{"compound": "(100)-oriented Si₀.₅Ge₀.₅ with every surface dimer passivated as Si–OH and Ge–H, on alternate sides of the dimer row", "system": "etch step (*Ge)2(*GeH)Si(OH) + HCl(g) → (*Ge)2SiCl(OH) + *GeH2 (HCl breaking the Si-Ge dimer bond), cleavage of the 2.46 Å bond of the Si initially coordinated by O at 1.66 Å and Ge at 2.39, 2.39 and 2.46 Å, cell area 1.22 nm²", "method": "HSE06-D3(BJ)//r2SCAN+rVV10", "remark": "not checked against measurements; one random arrangement of the alloy", "energy change on adsorption of the intact reactant (negative if bound) [eV]": -0.47, "product energy relative to the separated reactants [eV]": -0.98}
{"compound": "GaSb (F-43m) at 6.25% Sn occupancy of the Ga site (1.1×10²¹ Sn atoms per cm³)", "system": "non-SOC calculation, ordered array of charge-neutral dopants, undoped r2SCAN+rVV10 cell parameters", "method": "r2SCAN meta-GGA", "remark": "the same calculation in HSE06 missed its lab check; the sampled k-points may miss some valleys", "Fermi level position above the VBM [eV]": 1.096, "increase in the optical absorption threshold energy [eV]": 0.645, "electron optical mass [m_0]": 0.203, "bare free-carrier plasmon energy [eV]": 2.73}
{"compound": "isolated Au adatom on Ag(100)", "method": "RPBE", "remark": "the same calculation in r2SCAN+rVV10 missed its lab check on barriers", "ΔE_hop, easy direction [eV]": 0.479, "adatom–surface atom exchange barrier, E_ex [eV]": 0.457}
{"compound": "zircon-type hafnium(IV) silicate", "system": "Hᵢ-N_{O}, defect charge of +2", "method": "r2SCAN meta-GGA", "q_Bader(O) for one atom 2.7 Å from the defect center [e]": -1.50, "q_Bader(O) for one atom 2.8 Å from the defect center [e]": -1.49, "q_Bader(Si) for one atom 2.9 Å from the defect center [e]": 3.19, "q_Bader(Si) for one atom 3.1 Å from the defect center [e]": 3.17, "q_Bader(Hf) for one atom 3.1 Å from the defect center [e]": 2.72, "q_Bader(O) for one atom 3.1 Å from the defect center [e]": -1.49}
{"compound": "alpha-aluminum(III) oxide", "space_group": "R3̄c", "system": "N_{O}-Mg_{Al}, charge +3, spin 1/2, about C1 symmetry, nucleus: O with 3 Al at 1.83 to 1.90 Å and 1 Mg at 1.89 Å, 2.68 Å from the atom with the most spin", "method": "r2SCAN on HSE06 geometries", "oxygen-17 quadrupole coupling constant (QCC) [MHz]": -2.20, "site spin magnetisation (Voronoi-cell integration) [electrons]": 0.012}
{"compound": "Ru₂Al₃", "space_group": "I4/mmm", "system": "Os₂Al₃ structure, sheared on the (001) plane in the [010] direction, all other stresses zero", "method": "RPBE", "remark": "not checked against measurements", "engineering shear strain γ at the ideal shear strength [%]": 21}
{"compound": "reactant complex of the gas-phase abstraction NbH3Cp2 + CH3 → NbH2Cp2 + CH4", "system": "spin doublet", "method": "ωB97M-V//ωB97X-D3(BJ)", "remark": "not checked against measurements", "enthalpy minus the summed enthalpies of the isolated reactants, all at 298 K [kJ/mol]": -5.9}
{"compound": "ferroelectric orthorhombic hafnium(IV) oxide", "system": "Mg_{Hf}-C_{O}, charge +1, spin 1/2, on the O site with 3 Hf at a mean 2.10 Å, about C1 symmetry, nucleus: C with 2 O at 1.39 to 1.41 Å, 1 Mg at 2.22 Å and 1 Hf at 2.26 Å, part of the defect and with the most spin", "method": "r2SCAN on HSE06 geometries", "remark": "the electron may be partly the host's own; in a test radical the isotropic part was over 25% off the all-electron value", "isotropic HFCC for ¹³C [MHz]": 127, "dipolar ¹³C hyperfine coupling constant T (A∥ = a_iso + 2T) [MHz]": 65.2}
{"compound": "ordered Hf₀.₅Zr₀.₅O₂", "space_group": "Pc", "system": "W_{Hf}-La_{Zr}, alloy with ordered site occupancies, energetically preferred defect structure taken separately for each charge", "method": "HSE06 hybrid DFT", "remark": "not checked against measurements", "lowest principal value of the defect elastic dipole, q = +1, Fermi energy at the valence-band maximum (expansion positive) [eV]": 8.5, "intermediate principal double-force moment of the defect (elastic dipole, positive = expansive), charge +1, Fermi level at the top of the valence band [eV]": 12.3, "largest principal value of the elastic dipole tensor in charge state +1 with the Fermi level at the VBM (positive for lattice expansion) [eV]": 19.8}
{"compound": "amorphous Ga-Zn oxide (Ga:Zn = 5:1)", "system": "O atom (bonded to 3 Ga; 3.55 Å from the defect) at interstitial H (charge -1; as H on metal; nearest metals Ga at 1.7 Å, Ga at 1.8 Å, Ga at 2.8 Å, Ga at 3.0 Å and Ga at 3.6 Å)", "method": "HSE06 on r2SCAN geometries", "remark": "such values missed their lab check; a learned potential made the glass; usually not the lowest form at this charge; includes a lasting rearrangement of the glass", "¹⁷O C_Q [MHz]": 3.61}
{"compound": "wolfram", "space_group": "Im3̄m", "system": "random distribution of Ti on the W sublattice, c = 12.0/100 per lattice site", "method": "DFT (PBEsol)", "root mean square deviation (RMSD) of atomic positions from the lattice sites [angstrom]": 0.02, "largest eigenvalue of the strain tensor relative to the volume-matched perfect crystal, in any cell, accurate to within 2 points [%]": 0.1}
{"compound": "amorphous In-Ga-Zn oxide (In:Ga:Zn = 4:2:3)", "system": "O atom (bonded to 1 Ga and 3 Zn; 3.30 Å from the defect) at an O vacancy holding one H (charge -1; as H on metal; the missing O was bonded to 1 In, 1 Ga and 2 Zn; nearest metals Ga at 1.7 Å, Zn at 1.9 Å, Zn at 1.9 Å, In at 2.6 Å and Ga at 3.2 Å)", "method": "HSE06 on r2SCAN geometries", "remark": "such values missed their lab check; a learned potential made the glass; metals trap two of the electrons, and in HSE06 such forms are almost never as stable as charge +1", "¹⁷O C_Q [MHz]": 2.64}
{"compound": "amorphous In-Ga-Zn oxide (In:Ga:Zn = 3:2:1)", "system": "O atom (of a hydroxyl; neighbours Ga at 1.86 Å (which has 5 O), Ga at 2.02 Å (5 O); H at 1.054 Å; 1.05 Å from the defect) at an O vacancy with two H 2.1 and 4.1 Å away (charge +2; as one H on metal and a hydroxyl; the missing O was bonded to 1 In and 2 Ga; the metals nearest to the vacant site are Ga at 2.4 Å, In at 2.5 Å, Ga at 2.6 Å, In at 3.2 Å and In at 3.3 Å)", "method": "r2SCAN meta-GGA", "remark": "such values missed their lab check; a learned potential made the glass; the sign means little, as η is near 1", "¹⁷O C_Q [MHz]": 3.35, "quadrupolar asymmetry parameter η_Q": 0.97}
{"compound": "one H trapped in an O vacancy in amorphous In₂O₃", "system": "mean across sites", "method": "DD-PBE0 + transition-state theory with r2SCAN prefactors", "remark": "a learned potential made the glass; not checked against measurements; in r2SCAN it would probably ionise first at some sites", "log10(rate/s⁻¹) at T = 400 °C, metal-bound H hopping to another metal by the lowest-barrier path, charge +1": 0.2}
{"compound": "IGZO", "space_group": "R3m", "system": "point defect Mn_{Ga}, ordered structure, neutral defect, 4 unpaired electrons, defect concentration 1 × 10²⁰ cm⁻³, directionally averaged", "method": "r2SCAN + T-matrix and Boltzmann transport", "remark": "this method missed its lab check; leaves out scattering by the defect's spin or reorientation; the real, disordered material conducts heat much less well", "phonon thermal conductivity at 300 K with mean free paths limited to 20 nm by boundary scattering [W m⁻¹ K⁻¹]": 5.61, "phonon thermal conductivity at 300 K with mean free paths limited to 100 nm by boundary scattering [W m⁻¹ K⁻¹]": 10.0, "phonon thermal conductivity at 300 K with mean free paths limited to 1000 nm by boundary scattering [W m⁻¹ K⁻¹]": 16.8}
{"compound": "Mo substituting for Si at the coincidence interface of tetragonal MoSi₂(110) with bilayer graphene", "system": "Γ_antisite = 1/(0.71 nm²), surface cells 4:13, twist θ = 13.9°, graphene strain ε = 2.1% and 1.8%", "method": "rev-vdW-DF2", "remark": "the same calculation in r2SCAN missed its lab check; an idealized interface, with no sites tried inside the graphene", "Rice-Wang change in the work of separation per antisite atom (negative if embrittling) (antisite atom on the graphene fracture surface) [eV]": 6.95}
{"compound": "cubic dysprosium sesquioxide", "system": "point defect Br_{O}, Δμ_i = 0 for all elements, relative to the elemental phases", "method": "HSE06 hybrid DFT", "remark": "a lower state may be missing; the guest's 4f shell is frozen; not checked against measurements", "defect formation energy E^f for a mid-gap Fermi level [eV]": 4.19, "equilibrium charge state for a mid-gap Fermi level [e]": 1, "charge-state +1 formation energy (E_F at the VB maximum) [eV]": 1.46, "charge-state 0 formation energy (E_F at the VB maximum) [eV]": 6.19, "charge-state -1 formation energy (E_F at the VB maximum) [eV]": 11.59}
{"compound": "bare, unpassivated (1̄11) surface of the monoclinic polymorph of ZrO₂", "system": "F atom (bonded to C; one of 3 alike) of intact adsorbed CF3COOH, adsorbed at an areal density of 0.75/nm²", "method": "PBEsol ΔSCF on r2SCAN+rVV10 geometries", "remark": "its lab check passed, but had no case like this; at best metastable, as a reacted form is lower; a bond of the surface opens", "F 1s BE (vs. E_vac of the adsorbate-free surface, one-point calibration to experiment) [eV]": 692.75}
{"compound": "bare anatase TiO2(101)", "system": "ordered monolayer of the carboxylic acid C13H23F3O2 (R-COOH → RCOO* + H*, R = 12,12,12-trifluorododecyl, H* on a surface anion)", "method": "r2SCAN+rVV10 on rev-vdW-DF2 geometries", "remark": "not checked against measurements; a small difference, which magnifies errors", "reaction energy ΔE_r per molecule inserted into the monolayer (from 2.58 to 3.45 molecules/nm², negative if downhill) [eV]": -2.3}
{"compound": "adsorbed MoBr₄ reacting with adsorbed Si to give adsorbed MoBr₃ plus adsorbed SiBr on the hexagonal MoSi₂(101̄1) surface terminated by Si", "method": "RPBE//rev-vdW-DF2", "remark": "this method puts whole depositions too far uphill; the surface itself rearranges", "reaction energy for separately adsorbed reactants and products [eV]": -0.50}
{"compound": "interstitial C at the Si-terminated NiSi₂(111)/N-terminated TiN(111) coincidence interface", "system": "one impurity atom per 0.88 nm², near-coincidence match of 7:12 surface cells, in-plane rotation 10.9°, misfit accommodated by straining TiN -2.8% and -2.8%", "method": "DFT (PBEsol)", "remark": "the same calculation in r2SCAN missed its lab check; an idealized interface, with no sites tried inside the TiN; the conductor would break within itself first; the fracture surfaces are metastable", "Rice-Wang embrittlement energy per solute atom, signed negative for embrittlers and positive for cohesion enhancers, solute ending up on the TiN fracture surface [eV]": -1.62}
{"compound": "added La atom in a-Y₂O₃", "system": "charge state +3, E_F at midgap, averaged over the lowest-energy site of each cell", "method": "HSE06 on r2SCAN geometries", "remark": "not checked against measurements; a learned potential made the glass; the glass settled further in some cells; this method may prefer other sites", "solution energy relative to an isolated La atom [eV]": -9.77}
{"compound": "osmium", "space_group": "P6₃/mmc", "system": "free-standing (0001) nanofilm (thickness 0.65 nm), 3-atomic-layer slab, ordered F adsorption on the top side at a coverage of 7.7 × 10¹⁴ atoms/cm²", "method": "r2SCAN meta-GGA", "remark": "this method missed its lab check on elements' work functions", "average work function of the top and bottom surfaces [eV]": 6.25}
{"compound": "vacancy-compensated Ag-doped Pca2₁ HfO₂, Ag on 6.25% of cation sites and vacancies on 4.69% of O sites", "system": "fully relaxed, one Hf₃₀Ag₂O₆₁ special quasirandom structure (SQS), single-domain, x_1 along the long axis and x_3 along P, with P referenced to fluorite", "method": "HSE06 hybrid DFT", "remark": "not checked against measurements", "e33 [C m⁻²]": -0.64, "e31 [C m⁻²]": -0.12, "e32 [C m⁻²]": -1.31, "e15 [C m⁻²]": 0.25, "e24 [C m⁻²]": 0.72}